## 3C-SiC, vacancy-assisted diffusion of substitutional As on Si sites, neutral, unpaired electrons: 1
RPA+ on r2SCAN's orbitals results
remark: The program warned of lost_moment; this method missed its lab check
migration barrier (in all three dimensions): 4.91 eV